Calculated properties

GaNbP2O12S [#9] / r2SCAN / density of states effective mass for electrons: 5.3 m_e / effective density of states in the conduction band at room temperature: 3e+20 cm⁻³ / E_CB2 − E_CB1: 0.05 eV / m_h*: 5.4 m_e / valence-band density-of-states effective mass: 7.6 m_e / N_v at room temperature: 5.3e+20 cm⁻³